Simulation summary

r2SCAN+rVV10 predicts that orthorhombic ZrSnF₆ in Cmme, no. 67 has an electrons' distance to the next band at their edge of 0.12 eV, a holes' least distance to the next band, among the states near their edge of 0.28 eV, a hole mass in the lightest direction of 1.07 mₑ, a hole mass in the heaviest direction of 8.97 mₑ, a distance from the holes' edge to the other spin's of 0.00 eV and a holes' distance to the next band at their edge of 0.79 eV.
phonons alone in r2SCAN, at 300 K predicts that eta-Hf3N2 in R-3m has a mean free path of electrons at 300 K in r2SCAN of 7.4 nm.
r2SCAN, from the elastic constants predicts that orthorhombic Mg₂AsN₃ in Cmc2₁, no. 36 has a longitudinal sound speed of a polycrystal of 7.99 km/s, a shear sound speed of a polycrystal of 4.50 km/s and a Debye temperature from the elastic constants of 649 K.
Boltzmann equation in r2SCAN, with Mo's mass set to 183.8 gives orthorhombic Zn₃MoN₄ in Pmn2₁, no. 31 (temperature: 300, mass of: Mo, mass: 183.8) a share of the lattice thermal conductivity that is tunnelling between modes at 300 K by the Boltzmann equation in r2SCAN, with one element's mass changed of 0.54 %, a share of the heat-carrying phonons' scattering that is by four-phonon collisions at 300 K by the Boltzmann equation in r2SCAN, with one element's mass changed of 8.3 %, a free path beyond which half of the heat is carried at 300 K by the Boltzmann equation in r2SCAN, with one element's mass changed of 203.5 nm, a lattice thermal conductivity along a at 300 K by the Boltzmann equation in r2SCAN, with one element's mass changed of 35.16 W/(m K), a lattice thermal conductivity along b at 300 K by the Boltzmann equation in r2SCAN, with one element's mass changed of 32.01 W/(m K) and a lattice thermal conductivity along c at 300 K by the Boltzmann equation in r2SCAN, with one element's mass changed of 39.09 W/(m K).
Boltzmann equation in the hybrid HSE06, with H's mass set to 16 predicts that Zn(OH)2 in P212121 (temperature: 300, mass of: H, mass: 16.0) has a mean lattice thermal conductivity at 300 K by the Boltzmann equation in HSE06, with one element's mass changed of 4.08 W/(m K), a lattice thermal conductivity in its best direction at 300 K by the Boltzmann equation in HSE06, with one element's mass changed of 4.54 W/(m K), a lattice thermal conductivity in its worst direction at 300 K by the Boltzmann equation in HSE06, with one element's mass changed of 3.77 W/(m K), a ratio of the best direction's lattice thermal conductivity to the worst's at 300 K by the Boltzmann equation in HSE06, with one element's mass changed of 1.21, a mean lattice thermal conductivity with one isotope of each element at 300 K by the Boltzmann equation in HSE06, with one element's mass changed of 4.12 W/(m K) and a mean width of the phonons, as a share of their frequency, at 300 K by the Boltzmann equation in HSE06, with one element's mass changed of 3.13 %.
LDA against the same mixture relaxed again predicts that Hf4PdC3 in R-3m (compare: mixture) has an energy in LDA above the mixture of its competing phases of 58 meV per atom.
DFT (r2SCAN) predicts that tetragonal Ba₂HfO₄ in I4/mmm, no. 139 has an electronic permittivity by r2SCAN of 4.08.
DFT (r2SCAN) predicts that trigonal Y₂MgPd₃ in P3̄m1, no. 164 has a volume of 19.8 Å³ per atom.